Calculated properties

monoclinic Ga2O3, gallium-site beryllium complexed with gallium-site indium, charge +1, spin 1, on the Ga site with 4 O at a mean 1.84 Å and the Ga site with 6 O at a mean 2.00 Å, about C1 symmetry, nucleus: Be with 4 O at 1.60 to 1.76 Å, part of the defect, 1.76 Å from the atom with the most spin / HSE / smallest-magnitude principal ⁹Be hyperfine value: 2.18 MHz / principal hyperfine value of Be-9, middle in magnitude: 2.70 MHz / principal hyperfine value of Be-9, largest in magnitude: 4.34 MHz
diamond (C), substitutional boron atom complexed with a substitutional beryllium atom, charge 0, spin 1/2, about Cs symmetry, nucleus: Be with 3 C at 1.60 to 1.68 Å and 1 B at 2.03 Å, part of the defect, 1.68 Å from the atom with the most spin / HSE (remark: probably depends on the cell's size) / smallest-magnitude principal ⁹Be hyperfine value: -3.73 MHz / principal hyperfine value of Be-9, middle in magnitude: 6.47 MHz / principal hyperfine value of Be-9, largest in magnitude: 7.56 MHz